Benchmark for spinel Na2MoO4

### Formation energy
| source | value | notes |
|---|---|---|
| PBEsol | -2.117 eV/atom | calculated |
| r²SCANh | -2.218 eV/atom | calculated |
| WC | -2.076 eV/atom | calculated |
| r²SCAN+D3 | -2.259 eV/atom | calculated |
| PBE+U | -2.14 eV/atom | calculated |
| BLYP | -2.245 eV/atom | calculated |
| PBE0 | -2.078 eV/atom | calculated |
| r2SCAN | -2.239 eV/atom | calculated |
| RPA, on the r²SCAN structure | -2.15 eV/atom | calculated |
| LDA | -2.306 eV/atom | calculated |
| PBE | -2.08 eV/atom | calculated |
| r²SCAN+U | -2.158 eV/atom | calculated |
| BEEF-vdW | -2.131 eV/atom | calculated |
| HSE06 | -2.066 eV/atom | calculated |
| expt. | -364 kcal/mol, or -2.25 eV/atom | formation enthalpy, 298 K |
| expt. | -1468.1 kJ/mol, or -2.1737 eV/atom | formation enthalpy, 298 K |